Calculated properties

The band of the wag of SiH2 bonded to two Si (one mode per cell) at the reacting site after the step Si2H6(g) → Si2H5* + H* (at two bonded surface atoms (bare Si and bare Si)) on (110)-oriented silicon with hydrogen surface termination outside the reaction site (supercell cross-section 1.3 nm²) was studied in r2SCAN+rVV10 (remark: not checked against measurements; this method's intensities are noisy on Si and Ge, and weak ones by twofold or more; the product may have lower forms), where its absolute IR intensity A per cell (E-field perpendicular to the surface) equals 58 km/mol.